First-principles data

Ba2Sr3Ge3Si4 (P-62m)
functional: r²SCAN
ρλ product along the least favorable axis: 283 ×10⁻¹⁶ Ω m²

Mg3In5 (Cm)
functional: r²SCAN
ρλ product along the least favorable axis: 19.4 ×10⁻¹⁶ Ω m²